Simulation summary

According to DFT (LDA), Ag₂InGaTe₄ (space group I-42m) (remark: doubtful: it includes the strain energy of another functional's geometry) has a formation energy of -0.20 eV/atom. At the SOGGA level, V₃PtB₄ (space group Pmmm) (+3% biaxial strain in the (001) plane, other dimensions held) shows a density of states within about 0.2 eV of the Fermi level of 0.796 states/eV per atom.